Computed values

Crystal; Symmetry; Case; experimental value; Theory; Remark; Result
TiRu3RhAl3; P4mm; (110) surface, 8.5 Å film; -; HSE06; -; vacuum work function 4.66 eV
AlIn3Se4; Cm; -; -; rev-vdW-DF2; -; atomic volume 28.6 Å³ per atom
Ba6Sr2Pd; Fm-3m; (111) surface, 7.2 Å thick layer; -; optB88-vdW; -; calculated bandgap energy 0.00 eV
In2Ga2PSb3; R-3m; neutral In interstitial, 32-atom cell, from the pure elements; -; vdW-DF2; doubtful: it includes the strain energy of another functional's geometry; formation energy 2.76 eV
21R-SiC; -; Cd-for-Si substitution (site 3 of 7), Cd doping level: 4.76%; undoped SiC (21R, R3m): band gap 2.85 eV (4.2 K); DD-r²SCANH; doubtful: the moment doesn't fit the electron count, so bands are partly filled on this k-mesh; "calculated largest gap near E_F 1.443 eV; calculated electronic gap between occupied and empty levels 0.000 eV; net μ_spin per cell 1.776 μ_B; maximum atom-resolved spin moment 0.254 μ_B"
Ta5Pt; Cmmm; -; -; BEEF-vdW; doubtful: it includes the strain energy of another functional's geometry; formation energy from the elements -0.21 eV per atom
Ga7P3As3Sb; Imm2; Sn-for-As substitution (site 2 of 3), substituted fraction x = 1/6; -; r2SCAN; -; "a-axis lattice constant 3.987 Å; lattice constant b 3.985 Å; lattice parameter c 40.27 Å; mean dopant-site bond length (CN = 4) 2.584 Å; change in average atomic volume 1.864 %"
CoPt2Ni3; Cm; -; -; PBEsol; -; min. optical phonon freq. at Γ (imag. as negative) 106.4 cm-1